First-principles data

Calculations on SrPt2As (space group I-42d) with PET-MAD-S 1.6 (machine-learned potential) yield an energy of formation of -0.81 eV/atom.
Calculations on Ag5Se2Cl (space group C2/m) (+0.8% biaxial strain in the (001) plane) with PBEsol (remark: doubtful: it relaxed to a cell whose proportions differ from the given one's by over 8%) yield a mean electron mass of 0.22 m_e.
Calculations on SnZnRb$_2$Te$_4$ (space group I$\bar{4}$2m) (ε = -1.5% along [001], all other strain components zero) with PBEsol yield a hole mass (harmonic mean over directions) of 0.646 m_e, an energy relative to the unstrained cell of 1.292 meV/atom and a uniaxial stress, positive in tension of -0.745 GPa.
With HSE06, we obtain for BiSbO$_4$ (space group Cmmm) a calculated band gap of 2.01 eV.